Simulation summary

Crystal, Symmetry, System, Method, Remark, D(E) averaged from about 0.4 eV below to about 0.4 eV above E_F [states/eV per atom]
Ca2In8Ga, P4/mmm, "neutral C interstitial, 33-atom cell", HSE06, -, 0.386
hexagonal BaPdP, P-6m2, "V_P^{0}, 24 atoms per supercell", rev-vdW-DF2, doubtful, 0.450